Formula & Space group & Method & Calculated band-gap energy [eV] \\
\hline
ZnK2Sb2Te5 & P2_1/m, #11 & HSEsol & 1.11 \\